Simulation summary

InAlSc₂Y₄N₈ in P1, No. 1 by DFT (PBE) → average distance from Al to its 6 nearest neighbors 2.333 angstrom
AlScGa₂O₆ in Cm, No. 8 by DFT (PBE) → average distance from Al to its 6 nearest neighbors 1.983 angstrom, average distance from Sc to its 6 nearest neighbors 2.109 angstrom
Al₅YN₆ in C2/m, No. 12 by r2SCAN meta-GGA → average distance from Al to its 6 nearest neighbors 2.081 angstrom
InAlSc₆Y₂N₁₀ in P1, No. 1 by DFT-LDA → average distance from Al to its 6 nearest neighbors 2.181 angstrom
In₃Al₅O₁₂ in P1, No. 1 by DFT (PBEsol) → average distance from Al to its 6 nearest neighbors 1.944 angstrom
YSc2AlGa2N6 in Pmm2 by DFT (PBE) → average distance from Al to its 6 nearest neighbors 2.165 angstrom
Al₃ScY₂N₆ in Pmmm, No. 47 by DFT (PBE) → average distance from Al to its 6 nearest neighbors 2.261 angstrom